Calculated properties

methylated amorphous SiO2 (a model of SiOCH), with 2.8 Si-CH3 and 1.4 OH per nm², methanesulfonic acid adsorbed, 1.45 nm² cell; transition-state theory on r2SCAN+rVV10 (remark: not checked against measurements; one patch of a glass that a learned potential made; the slab may have a lower form); Arrhenius activation energy of molecular desorption (250 °C) 0.88 eV; log10 of the prefactor of molecular desorption in s⁻¹ (250 °C) 17.7; log10 of the rate constant of molecular desorption in s⁻¹ (150 °C) 7.2; log10 of the rate constant of molecular desorption in s⁻¹ (250 °C) 9.3; log10 of the rate constant of molecular desorption in s⁻¹ (350 °C) 10.6; log10 of the rate constant of molecular desorption in s⁻¹ (450 °C) 11.6